Simulation summary

compound; symmetry; functional; result
YCo4Al; P-6m2; r2SCAN meta-GGA; "Y 4d contribution to N(EF) in states per eV per Y atom 0.34; Co 3d contribution to N(EF) in states per eV per Co atom 0.66; Al 3p contribution to N(EF) in states per eV per Al atom 0.32"
Y4Rh4Ga; C2/m; r2SCAN meta-GGA; "Y 4d contribution to N(EF) in states per eV per Y atom 0.57; Rh 4d contribution to N(EF) in states per eV per Rh atom 0.32; Ga 4s contribution to N(EF) in states per eV per Ga atom 0.056; Ga 4p contribution to N(EF) in states per eV per Ga atom 0.31"
tetragonal CrFe2Ir; I4/mmm; r2SCAN meta-GGA; "Cr 3d contribution to N(EF) in states per eV per Cr atom 0.74; Fe 3d contribution to N(EF) in states per eV per Fe atom 0.77; Ir 5d contribution to N(EF) in states per eV per Ir atom 0.46"
tetragonal CaHf4Pd5; P4/mmm; r2SCAN meta-GGA; "Ca 3d contribution to N(EF) in states per eV per Ca atom 0.42; Hf 5d contribution to N(EF) in states per eV per Hf atom 1.13; Pd 4d contribution to N(EF) in states per eV per Pd atom 0.27"